Calculated properties

crystal, case, theory, remark, result
amorphous In-Ga-Zn oxide (In:Ga:Zn = 1:3:2), "O atom (bonded to 3 Ga; 3.56 Å from the defect) at an O vacancy holding one H (charge +1; as H on metal; the missing O was bonded to 1 In and 2 Ga; nearest metals Ga at 1.9 Å, Ga at 1.9 Å, In at 2.7 Å, Zn at 3.4 Å and In at 3.5 Å)", r2SCAN meta-GGA, such values missed their lab check; a learned potential made the glass, ¹⁷O quadrupole coupling C_Q (eQV_zz/h) 5.03 MHz; EFG asymmetry parameter η 0.15
TiN(001)/amorphous Al₂O₃/TiN(001), O atom (bonded to 3 Al at 1.76 to 1.92 Å; 4.1 Å into the amorphous Al2O3 from the electrode's outer plane) in a stack, LAK ΔSCF on r²SCAN geometries, "atoms' shifts narrowly missed their lab check; one small model of the interface; the stack has a lower, rebuilt form; the oxide's binding energies are probably too high", "O 1s BE (vs. EF, calibrated to one measured line) 532.37 eV"